Calculated properties

Within SG4, RuP (ruthenium monophosphide) in Pnma, No. 62 is found to have a density of states within about 0.4 eV of the Fermi energy of 0.474 states/eV per atom.